* monoclinic hafnium oxide, point defect Se(O), 4-coordinate O site, mean O–Hf bond length 2.20 Å, spin-only moments 0 μB (charge +6) and 1 μB (charge +5), charge +6 in a higher-lying local minimum: HSE (remark: it has rearranged away from the named sites; one charge is never the lowest (negative U); an unsure charge correction; the carrier changes its orbital on the way; one vibration describes it poorly; the host also self-traps holes; such barriers missed their lab check, and real ones can be far lower) classical capture barrier from the configuration-coordinate curves (hole capture at charge +5) 0.46 eV, Marcus capture barrier (hole capture at charge +5) 0.36 eV